1. α-cristobalite SiO2(101) with 4.9 single silanols per nm², band of the Si-O stretch of O bonded to Si and Y (the lower in wavenumber of 2 such; one mode per cell) at the reacting site after the step Y-O-H* + HfCl4 → Y-O-HfCl3* + HCl (earlier: YCp3 binds at O-H and loses Cp as CpH, then H2O replaces the grafted group's Cp with OH, releasing CpH (twice)), 1.6 nm² cell: r2SCAN+rVV10 (remark: one OH had gained or lost an atom beforehand, which the equation doesn't show; the product may have lower forms) mean length of the bonds involved in the stretch 1.584 angstrom, bond-projected interatomic force constant in Cartesian coordinates 32.2 eV/Å²